First-principles data

Crystal  Symmetry  Functional  Magnetic moment [μB/atom]
rhombohedral YZnPO  R-3m, #166  r2SCAN  0.0